Q: What does DFT (r2SCAN) give for InAlGaP3 (Cm)?
A: The formation energy is -0.34 eV/atom.

Q: What does SevenNet-0 (machine-learned potential) give for Au1 Ga1 Se2 (P42/m)?
A: The volume is 34.2 Å³/atom.

Task: estimate the r2SCAN+D3(BJ)+SOC result for the (11-20) surface plane of C2 Sc4 Se1 Sn1 (P-6m2) (8.5 Å thick film).
Answer: ionization potential 3.69 eV

Task: estimate the r2SCAN+D3(BJ)-ATM result for As replacing P (As_{P}) (4-fold site) in Cu4 Ge1 P3 Sr2 (P-4m2) (1 out of 12).
Answer: substitution energy -0.04 eV

Q: What does hybrid DFT (HSE06) give for Bi1 Ga1 O3 (R-3) (remark: doubtful: it relaxed to a cell whose proportions differ from the given one's by over 8%)?
A: The volume is 17.1 Å³/atom.

Q: What does r2SCAN+SOC give for a neutral missing O atom (v_{O}) (site 2 of 2) in As2 La2 O2 Pd1 Zn1 (P-4m2) (periodic cell with 32 atoms)?
A: The density of states within about 0.4 eV of the Fermi level is 0.367 states/eV per atom.

Task: estimate the r2SCAN+D3(BJ) result for Se4 Sn1 Ti1 (P-3m1).
Answer: computed gap between filled and empty levels 0.177 eV

Task: estimate the hybrid DFT (HSE06) result for a (10-10)-cut slab of Al1 Gd1 Pd1 (around 12 angstroms thick, outermost gadolinium swapped out for lutetium).
Answer: density of states within about 0.2 eV of the Fermi level 0.523 states/eV per atom, spin polarisation near the Fermi level 11.77 % and largest spin moment on one atom 7.149 μB

Task: estimate the hybrid DFT (HSE06) result for neutral interstitial Sc (Sc_{i}) in Cs1 S2 Sc1 (R-3m) (periodic cell with 28 atoms) (remark: doubtful: the moment doesn't fit the electron count, so bands are partly filled on this k-mesh).
Answer: computed widest gap near the Fermi level 2.289 eV, computed gap between filled and empty levels 0.000 eV, net spin moment of the cell 2.25 μB and largest spin moment on one atom 0.584 μB

Task: estimate the SevenNet-l3i5 (machine-learned potential) result for Ir4 Ni1 Pd1 Si4 (C2/m).
Answer: bulk modulus 187 GPa

Q: What does DFT (r2SCAN) give for Mg1 S1 Sc3 (Pm-3m)?
A: The formation energy is -0.82 eV/atom.

Task: estimate the r2SCAN+D3(BJ) result for As substituting for Se (next to 3 Nb) in NbMo3S4Se4 (P-6m2) (1 in 16).
Answer: lattice constant a 3.262 Å, lattice constant c 25.26 Å, mean distance from the doped site to its 3 nearest neighbours 2.613 Å and change in volume per atom -0.270 %